First-principles data

Within r²SCAN, ordered Al₀.₅In₀.₅Sb (P-4m2, no. 115) is found to have a V/N of 32.2 Å³ per atom.